DFT results

Calculations on Bi substituting for Sn in SnGeSeTe [Cc] (1 in 8) with GGA-PBEsol yield a unit cell dimension a of 8.612 Å, a lattice parameter b of 8.424 Å, a unit-cell parameter c of 7.261 Å, an avg. dopant–NN distance (6 neighbors) of 3.063 Å and a relative change in volume per atom of 0.348 %.

Calculations on WOCl4 [I4] with rev-vdW-DF2 yield a calculated max. energy gap near EF of 1.828 eV and a calculated ε(lowest unoccupied) − ε(highest occupied) of 1.828 eV.